Simulation summary

hexagonal chromium carbide CrC2 (P6/mmm) | r2SCAN meta-GGA (remark: not the ground state) | DOS within ~0.2 eV of EF 0.350 states/eV per atom | average band velocity magnitude at EF 4.331 10⁵ m/s | spin polarization near EF -24.19 % | largest atomic spin magnetic moment 2.411 μB
tetragonal intermetallic Hf2RuNi (P4/mmm) | MS-PBEl | DOS within ~0.2 eV of EF 0.692 states/eV per atom | average band velocity magnitude at EF 4.119 10⁵ m/s
MoPt2-type VPt2 (Immm) | mBEEF | DOS within ~0.2 eV of EF 0.629 states/eV per atom | average band velocity magnitude at EF 5.025 10⁵ m/s
hexagonal intermetallic AuZn5 (P-62m), ε_biax = -1.5% in the (0001) plane, all other strains zero | DFT-LDA | DOS within ~0.2 eV of EF 0.183 states/eV per atom
orthorhombic intermetallic Pt2IrZn (Cmmm) | DFT (PBEsol) | DOS within ~0.2 eV of EF 0.705 states/eV per atom | average band velocity magnitude at EF 5.360 10⁵ m/s | Hill shear modulus 115.1 GPa | E_Hill 302.2 GPa | Drude ħω_p (rms average over x, y and z) 7.231 eV | ρ0λ averaged over transport directions 6.397 10⁻¹⁶ Ω m²
tetragonal La4P3Se (I4/mmm), with the lattice vectors of Y4P3Se | GAM | DOS within ~0.2 eV of EF 0.269 states/eV per atom
orthorhombic GeO4Rh (Cmmm), uniaxial strain ε = +2% along [010] | HSE06 hybrid DFT | DOS within ~0.2 eV of EF 0.322 states/eV per atom | energy difference ΔE with respect to the unstrained lattice 6.499 meV atom⁻¹ | uniaxial normal stress (compression negative) 10.47 GPa
ReB2-type B2Ru | DFT (PBEsol) | DOS within ~0.2 eV of EF 0.350 states/eV per atom
cubic intermetallic ScCo4Zn (F-43m), uniaxial strain ε = +4.5% along [111] | r2SCAN+rVV10 | DOS within ~0.2 eV of EF 0.872 states/eV per atom | spin polarization near EF -49.51 % | largest atomic spin magnetic moment 1.767 μB | energy difference ΔE with respect to the unstrained lattice 11.31 meV atom⁻¹ | uniaxial normal stress (compression negative) 6.639 GPa
rhombohedral B2Bi5Ga2In (R3m) | HSE12s | DOS within ~0.2 eV of EF 0.131 states/eV per atom
monoclinic indium gallium aluminum phosphide InGa2AlP4 (C2/m) | r2SCAN meta-GGA | DOS within ~0.2 eV of EF 0.298 states/eV per atom
TiIrCu (I4mm), on the lattice of TiNiCu | r2SCAN meta-GGA | DOS within ~0.2 eV of EF 0.236 states/eV per atom | average band velocity magnitude at EF 3.190 10⁵ m/s | Drude ħω_p (rms average over x, y and z) 2.466 eV | ħω_p,ab 2.731 eV | bare c-axis plasma frequency ωp,c 1.824 eV | ρ0λ averaged over transport directions 38.39 10⁻¹⁶ Ω m²
trigonal CN3Zr4 (P-3m1) | HSE06 hybrid DFT | DOS within ~0.2 eV of EF 0.221 states/eV per atom
orthorhombic tungsten germanide WGe2 (Fddd) | DFT-LDA | DOS within ~0.2 eV of EF 0.462 states/eV per atom
orthorhombic molybdenum zirconium nitride Mo2ZrN (Cmmm), with the lattice vectors of Hf2ZrN | DFT-LDA | DOS within ~0.2 eV of EF 1.044 states/eV per atom | average band velocity magnitude at EF 2.745 10⁵ m/s
tetragonal intermetallic Sc3MoRu4 (P4/mmm) | HSE06 hybrid DFT | DOS within ~0.2 eV of EF 0.346 states/eV per atom | Hill shear modulus 89.28 GPa | E_Hill 229.2 GPa | elastic stiffness c11 320.8 GPa | elastic stiffness c12 113.0 GPa | elastic stiffness c13 100.6 GPa
AgCu5 (R32), on the lattice of RhCu5 | HSE06 hybrid DFT | DOS within ~0.2 eV of EF 0.238 states/eV per atom
cubic intermetallic CaYZn2 (Fm-3m) | rMS-RPBEl | DOS within ~0.2 eV of EF 0.613 states/eV per atom | average band velocity magnitude at EF 5.255 10⁵ m/s
monoclinic silver silicide AgSi (P2_1/m), with the lattice vectors of MgSi | DFT-LDA | DOS within ~0.2 eV of EF 0.229 states/eV per atom | average band velocity magnitude at EF 8.915 10⁵ m/s
orthorhombic intermetallic NbGa (Cmcm), -1.5% (010) biaxial strain | rSCAN (remark: doubtful: the average over energy may be far from the value at the Fermi level itself, and can even change the other way) | DOS within ~0.2 eV of EF 0.242 states/eV per atom
tetragonal PSiTa (P4/nmm), with the lattice vectors of TaSiAs | DFT (PBEsol) | DOS within ~0.2 eV of EF 0.251 states/eV per atom | Drude ħω_p (rms average over x, y and z) 2.647 eV | ħω_p,ab 2.602 eV | bare c-axis plasma frequency ωp,c 2.735 eV | ρ0λ averaged over transport directions 30.46 10⁻¹⁶ Ω m² | in-plane ρ0 × λ (⊥ c) 30.14 10⁻¹⁶ Ω m²
HfTiSe2Te2 (Pm), +1% biaxial strain in the (100) plane | DFT-LDA | DOS within ~0.2 eV of EF 0.339 states/eV per atom
cubic chromium silicide Cr3Si (Fm-3m), uniaxial strain ε = -1.6% along [001] | r2SCAN meta-GGA (remark: doubtful) | DOS within ~0.2 eV of EF 0.625 states/eV per atom | average band velocity magnitude at EF 2.533 10⁵ m/s | spin polarization near EF -99.97 % | largest atomic spin magnetic moment 2.008 μB | energy difference ΔE with respect to the unstrained lattice 1.814 meV atom⁻¹ | uniaxial normal stress (compression negative) -3.175 GPa
orthorhombic intermetallic IrRh3 (Cmmm) | HSE06 hybrid DFT | DOS within ~0.2 eV of EF 0.884 states/eV per atom | average band velocity magnitude at EF 6.532 10⁵ m/s